DFT results

monoclinic C$_{7}$H$_{12}$N$_{4}$O$_{3}$S (space group P2$_{1}$, monoclinic) by r2SCAN+rVV10 -> electric field gradient V$_{zz}$ at S -2.32 ×10²¹ V/m², (V$_{xx}$ − V$_{yy}$)/V$_{zz}$ at the S site 0.53, absolute value of the nuclear quadrupole coupling constant of sulfur 3.90 MHz, highest S NQR frequency 2.04 MHz
hexagonal NaBaBi (space group P-62m, hexagonal) by r2SCAN+rVV10 -> electric field gradient V$_{zz}$ at Na -0.31 ×10²¹ V/m², (V$_{xx}$ − V$_{yy}$)/V$_{zz}$ at the Na site 0.34, absolute value of the nuclear quadrupole coupling constant of sodium 0.784 MHz, highest Na NQR frequency 0.400 MHz, electric field gradient V$_{zz}$ at Ba 8.76 ×10²¹ V/m², (V$_{xx}$ − V$_{yy}$)/V$_{zz}$ at the Ba site 0.03
hexagonal ScIr$_{6}$Si$_{4}$ (space group P-6m2, hexagonal) by r2SCAN meta-GGA -> electric field gradient V$_{zz}$ at Sc -2.54 ×10²¹ V/m², (V$_{xx}$ − V$_{yy}$)/V$_{zz}$ at the Sc site 0.00, absolute value of the nuclear quadrupole coupling constant of scandium 13.5 MHz, highest Sc NQR frequency 2.89 MHz
cubic ThBe$_{13}$ (space group Fm-3c, cubic) by r2SCAN meta-GGA -> electric field gradient V$_{zz}$ at Th 0.00 ×10²¹ V/m²
tetragonal Mg$_{2}$Rh$_{4}$AlSn (space group P4/mmm, tetragonal) by r2SCAN meta-GGA -> electric field gradient V$_{zz}$ at Sn 1.08 ×10²¹ V/m², (V$_{xx}$ − V$_{yy}$)/V$_{zz}$ at the Sn site 0.00
monoclinic K$_{2}$OsBr$_{6}$ (dipotassium hexabromoosmate) (space group C2/m, monoclinic) by r2SCAN+rVV10 -> electric field gradient V$_{zz}$ at K -0.44 ×10²¹ V/m², (V$_{xx}$ − V$_{yy}$)/V$_{zz}$ at the K site 0.42, absolute value of the nuclear quadrupole coupling constant of potassium 0.635 MHz, highest K NQR frequency 0.327 MHz
BiAl2Te4 (space group I4/m) by r2SCAN+rVV10 -> electric field gradient V$_{zz}$ at Bi -64.6 ×10²¹ V/m², (V$_{xx}$ − V$_{yy}$)/V$_{zz}$ at the Bi site 0.00, absolute value of the nuclear quadrupole coupling constant of bismuth 659 MHz, highest Bi NQR frequency 110 MHz, electric field gradient V$_{zz}$ at Al -0.37 ×10²¹ V/m², (V$_{xx}$ − V$_{yy}$)/V$_{zz}$ at the Al site 0.03
monoclinic CoBrF (space group C2/m, monoclinic) by r2SCAN+U+rVV10 -> electric field gradient V$_{zz}$ at Co 7.73 ×10²¹ V/m², (V$_{xx}$ − V$_{yy}$)/V$_{zz}$ at the Co site 0.28, absolute value of the nuclear quadrupole coupling constant of cobalt 78.5 MHz, highest Co NQR frequency 16.7 MHz, electric field gradient V$_{zz}$ at Br -5.39 ×10²¹ V/m², (V$_{xx}$ − V$_{yy}$)/V$_{zz}$ at the Br site 0.54
tetragonal TmMn$_{4}$Al$_{8}$ (space group I4/mmm, tetragonal) by r2SCAN meta-GGA -> electric field gradient V$_{zz}$ at Mn -3.14 ×10²¹ V/m², (V$_{xx}$ − V$_{yy}$)/V$_{zz}$ at the Mn site 0.36, absolute value of the nuclear quadrupole coupling constant of manganese 25.1 MHz, highest Mn NQR frequency 7.34 MHz
monoclinic FrHS$_{2}$O$_{6}$F$_{2}$ (space group C2/c, monoclinic) by r2SCAN meta-GGA -> electric field gradient V$_{zz}$ at Fr 4.90 ×10²¹ V/m², (V$_{xx}$ − V$_{yy}$)/V$_{zz}$ at the Fr site 0.97, electric field gradient V$_{zz}$ at H 0.54 ×10²¹ V/m², (V$_{xx}$ − V$_{yy}$)/V$_{zz}$ at the H site 0.72, absolute value of the nuclear quadrupole coupling constant of hydrogen 0.037 MHz, highest H NQR frequency 0.035 MHz
monoclinic MnP$_{2}$O$_{6}$ (manganese(II) metaphosphate) (space group C2/c, monoclinic) by r2SCAN+U -> electric field gradient V$_{zz}$ at Mn -2.47 ×10²¹ V/m², (V$_{xx}$ − V$_{yy}$)/V$_{zz}$ at the Mn site 0.67, absolute value of the nuclear quadrupole coupling constant of manganese 19.7 MHz, highest Mn NQR frequency 5.50 MHz, electric field gradient V$_{zz}$ at P -7.49 ×10²¹ V/m², (V$_{xx}$ − V$_{yy}$)/V$_{zz}$ at the P site 0.31
tetragonal Bi$_{4}$TaO$_{8}$Cl (space group P4/mmm, tetragonal) by r2SCAN meta-GGA -> electric field gradient V$_{zz}$ at Ta 7.56 ×10²¹ V/m², (V$_{xx}$ − V$_{yy}$)/V$_{zz}$ at the Ta site 0.00, absolute value of the nuclear quadrupole coupling constant of tantalum 580 MHz, highest Ta NQR frequency 124 MHz, electric field gradient V$_{zz}$ at Cl 0.80 ×10²¹ V/m², (V$_{xx}$ − V$_{yy}$)/V$_{zz}$ at the Cl site 0.00
monoclinic Sr$_{4}$AuIn (space group C2/c, monoclinic) by r2SCAN meta-GGA -> electric field gradient V$_{zz}$ at In 10.5 ×10²¹ V/m², (V$_{xx}$ − V$_{yy}$)/V$_{zz}$ at the In site 0.21, absolute value of the nuclear quadrupole coupling constant of indium 196 MHz, highest In NQR frequency 32.5 MHz
TiRhGa (space group P-62m) by r2SCAN meta-GGA -> electric field gradient V$_{zz}$ at Ti -1.28 ×10²¹ V/m², (V$_{xx}$ − V$_{yy}$)/V$_{zz}$ at the Ti site 0.18, absolute value of the nuclear quadrupole coupling constant of titanium 7.67 MHz, highest Ti NQR frequency 1.64 MHz, electric field gradient V$_{zz}$ at Ga 8.07 ×10²¹ V/m², (V$_{xx}$ − V$_{yy}$)/V$_{zz}$ at the Ga site 0.06
monoclinic Zr$_{2}$Te (space group C2/m, monoclinic) by r2SCAN meta-GGA -> electric field gradient V$_{zz}$ at Te 5.46 ×10²¹ V/m², (V$_{xx}$ − V$_{yy}$)/V$_{zz}$ at the Te site 0.31
tetragonal TiTaMoGa (space group P4mm, tetragonal) by r2SCAN meta-GGA -> electric field gradient V$_{zz}$ at Ti -1.84 ×10²¹ V/m², (V$_{xx}$ − V$_{yy}$)/V$_{zz}$ at the Ti site 0.00, absolute value of the nuclear quadrupole coupling constant of titanium 11.0 MHz, highest Ti NQR frequency 2.36 MHz, electric field gradient V$_{zz}$ at Ta -3.89 ×10²¹ V/m², (V$_{xx}$ − V$_{yy}$)/V$_{zz}$ at the Ta site 0.00